An O atom (bonded to 2 In and 1 Ga; 3.35 Å from the defect) at an O vacancy holding one H (charge -1; as H on metal; the missing O was bonded to 2 Ga and 1 Zn; nearest metals Zn at 1.4 Å, Ga at 1.4 Å, Ga at 2.0 Å, Zn at 3.4 Å and Zn at 3.7 Å) in amorphous InGaZnO4 cooled from the melt at 3 K/ps was studied in HSE06 on r2SCAN geometries (remark: such values missed their lab check; a learned potential made the glass; it may ionize in a larger cell; metals trap two of the electrons, and in HSE06 such forms are almost never as stable as charge +1), where its NQCC C_Q for ¹⁷O equals 3.64 MHz.